## ruthenium (10-14) grain boundary in its second configuration with the tight site vacant
r2SCAN (VASP, on a learned potential's structure, cutoff ev: 450, mesh ang: 32, semicore: True) results
segregation energy normalised per defect: -2.30 eV
grain boundary energy (GBE): 2.213 J m⁻²

## Σ13(510) CSL boundary in Mo with solute N placed interstitially at site no. 1
DFT (r2SCAN) results
segregation energy normalised per defect: -1.69 eV
grain boundary energy (GBE): 0.88 J m⁻²
excess volume: 0.304 Å

## a (10-11) grain boundary in Ru with O in hole 1 and O in hole 2
r2SCAN (VASP, on a learned potential's structure, cutoff ev: 450, mesh ang: 32, semicore: True) results
segregation energy normalised per defect: -1.98 eV
grain boundary energy (GBE): -4.21 J m⁻²

## a Σ19(331) grain boundary in Co with F for its roomy atom
DFT (r2SCAN) results
segregation energy normalised per defect: -2.34 eV
grain boundary energy (GBE): -1.44 J m⁻²
excess volume: 0.925 Å
grain boundary specific resistivity: 1.528 fΩ m²

## Σ27(115) copper grain boundary with sulfur replacing the host atom at the spacious site in a cell enlarged by a factor of 2
r2SCAN (our DFT code, on a learned potential's structure, mesh ang: 45) results
segregation energy normalised per defect: -0.65 eV
grain boundary energy (GBE): 0.49 J m⁻²

## Σ5 twist (100) grain boundary in Cu with S in hole 2 and S in hole 3 and C for its roomy atom and its tight atom taken out
r2SCAN (VASP, on a learned potential's structure, cutoff ev: 450, mesh ang: 32) results
segregation energy normalised per defect: -0.31 eV

## (10-15) Ru grain boundary containing one C atom in each of interstitial voids 1 and 3
r2SCAN (our DFT code, on a learned potential's structure, mesh ang: 32) results
segregation energy normalised per defect: -1.26 eV

## a Σ5(210) grain boundary in Cu with C in hole 1 and C in hole 2
DFT (r2SCAN) results
segregation energy normalised per defect: -1.34 eV
grain boundary energy (GBE): -1.99 J m⁻²
excess volume: 1.19 Å

## a Σ13(320) grain boundary in Mo, second form, with C in hole 1 and C in hole 2
DFT (r2SCAN) results
segregation energy normalised per defect: -2.39 eV
grain boundary energy (GBE): 0.0600 J m⁻²
excess volume: 0.443 Å

## Σ3 (112) twin boundary in molybdenum with sulfur replacing the host atom at the spacious site
LDA (Quantum ESPRESSO, on a learned potential's structure, mesh ang: 31) results
segregation energy normalised per defect: -0.94 eV
grain boundary energy (GBE): -0.61 J m⁻²

## Rh Σ11(113) GB + Si_Rh at the loose site
DFT (r2SCAN) results
segregation energy normalised per defect: -0.36 eV
excess volume: 1.01 Å

## a Σ7(123) grain boundary in W with H in hole 2
r2SCAN (VASP, on a learned potential's structure, cutoff ev: 450, mesh ang: 32, semicore: True) results
segregation energy normalised per defect: -1.03 eV
grain boundary energy (GBE): 1.69 J m⁻²

## Σ13(510) CSL boundary in Mo with solute O placed interstitially at site no. 1
DFT (r2SCAN) results
segregation energy normalised per defect: -2.24 eV
excess volume: 0.315 Å

## a Σ9(221) grain boundary in Cu with C in hole 1 and O for its roomy atom and S for its tight atom
HSE06 (VASP, on a learned potential's structure, coarse mesh) results
segregation energy normalised per defect: -0.69 eV
grain boundary energy (GBE): -0.91 J m⁻²

## Σ19(116) grain boundary in Mo with O in hole 3 and S for its roomy atom and O for its tight atom
r2SCAN (VASP, on a learned potential's structure, cutoff ev: 450, mesh ang: 32, semicore: True) results
segregation energy normalised per defect: -2.14 eV
grain boundary energy (GBE): -1.20 J m⁻²

## a Σ13(134) grain boundary in Rh with F in hole 2
r2SCAN (VASP, on a learned potential's structure, coarse mesh, grain ang: 13, relaxed ang: 9) results
segregation energy normalised per defect: -2.33 eV

## Σ9(114) grain boundary in W with B at interstitial site 1
DFT (r2SCAN) results
segregation energy normalised per defect: -4.14 eV
grain boundary energy (GBE): -0.49 J m⁻²
excess volume: 0.455 Å

## Σ13(510) Mo grain boundary co-doped with C in interstitial position 1 and O on the open Mo site
PET-MAD (a learned potential) results
segregation energy normalised per defect: -1.46 eV
grain boundary energy (GBE): -0.16 J m⁻²
excess volume: 1.44 Å

## (21-30) Ru GB with N solute in interstitial void 1
r2SCAN (VASP, on a learned potential's structure, cutoff ev: 450, mesh ang: 32, semicore: True) results
segregation energy normalised per defect: -1.87 eV

## W Σ3(112) GB + N (interstitial, site 1)
r2SCAN (our DFT code, on a learned potential's structure, mesh ang: 32, spin orbit: True) results
segregation energy normalised per defect: -1.93 eV
grain boundary energy (GBE): -1.66 J m⁻²

## S-decorated Ru (10-13) grain boundary (interstitial site 1 + loose substitutional site)
r2SCAN (VASP, on a learned potential's structure, cutoff ev: 450, mesh ang: 32, semicore: True) results
segregation energy normalised per defect: -1.53 eV

## Ir Σ11(113) GB + Si_Ir at the loose site
LDA (VASP, on a learned potential's structure, mesh ang: 32) results
segregation energy normalised per defect: -0.25 eV
grain boundary energy (GBE): 0.3 J m⁻²

## Σ = 11 (113) boundary in molybdenum containing one C interstitial at position 1, one S interstitial at position 3 and a monovacancy at its most spacious atomic site
DFT (r2SCAN) results
segregation energy normalised per defect: -1.15 eV
grain boundary energy (GBE): 1.84 J m⁻²
excess volume: 1.09 Å
grain boundary specific resistivity: 1.033 fΩ m²

## a Σ11(332) grain boundary in Cu with C in hole 1 and O for its roomy atom
r2SCAN (our DFT code, on a learned potential's structure, mesh ang: 32) results
segregation energy normalised per defect: -0.96 eV